Computed values

We ran rev-vdW-DF2//r2SCAN+rVV10 on the reaction Si(SiH3)4(g) → Si(SiH3)3* + SiH3* (dissociative adsorption) at two neighbouring rebonded atoms at a step's foot (bare Si and bare Si) on otherwise H-covered Si(001)-2×1 with rebonded SB steps (4.73 nm² cell) (remark: not checked against measurements) and found that its adsorption energy before reaction (negative if bound) is -0.74 eV and its reaction energy relative to the separated reactants is -2.88 eV.

When SiGe (F-43m) with Al replacing 3.12% of the Si atoms (7.3×10²⁰ cm⁻³) (ordered alloy, periodic dopants in charge state q = 0, undoped lattice parameters from r2SCAN, w/o SOC) is calculated with LAK on r2SCAN geometries (remark: the same calculation in HSE06 missed its lab check), the calculated dopant-induced band-gap change ΔE$_{g}$ between host-derived band edges is -0.055 eV.